First-principles data

Formula & System & Functional & Remark & Result \\
\hline
Ga-site vacancy close to the interface of SiO$_{2}$ on the polar Al$_{0.25}$Ga$_{0.75}$N faces & d = 5.8 Å from interface 1 on the Al$_{0.25}$Ga$_{0.75}$N side, metal-polar Al$_{0.25}$Ga$_{0.75}$N (0001) contacting SiO$_{2}$, 4×N coordination & HSE06 & one site in one model; not converged with the cell's size; an unsure charge correction; this method missed its lab check & vertical charge transition level above the Al$_{0.25}$Ga$_{0.75}$N VBM (charge -1 → -2) 2.63 eV; Franck-Condon relaxation energy in charge state -2 after the vertical transition from -1 0.69 eV; vertical charge transition level above the Al$_{0.25}$Ga$_{0.75}$N VBM (charge -2 → -1) 1.34 eV; Franck-Condon relaxation energy in charge state -1 after the vertical transition from -2 0.60 eV; 1D configuration coordinate offset ΔQ, charge states -1/-2 3.6 amu^½ Å \\
Ga-site vacancy close to the interface of Si$_{3}$N$_{4}$ on the polar Al$_{0.25}$Ga$_{0.75}$N faces & d = 3.2 Å from interface 1 on the Al$_{0.25}$Ga$_{0.75}$N side, metal-polar Al$_{0.25}$Ga$_{0.75}$N (0001) contacting Si$_{3}$N$_{4}$, 4×N coordination & HSE06 & one site in one model; this method missed its lab check & vertical charge transition level above the Al$_{0.25}$Ga$_{0.75}$N VBM (charge 0 → -1) 2.18 eV; Franck-Condon relaxation energy in charge state -1 after the vertical transition from 0 0.57 eV; vertical charge transition level above the Al$_{0.25}$Ga$_{0.75}$N VBM (charge -1 → 0) 0.91 eV; Franck-Condon relaxation energy in charge state 0 after the vertical transition from -1 0.69 eV; 1D configuration coordinate offset ΔQ, charge states 0/-1 3.2 amu^½ Å \\